With DFT (PBEsol), we obtain for LaTaO₄ (001) (space group C2/m) (film thickness 14.2 Å) an ionization potential of 6.18 eV. Calculations on the (11-20) surface of CGeSi6 (space group P3m1) (3.7 Å film) with DFT (PBEsol) yield a calculated minimum vertical band gap of 0.759 eV.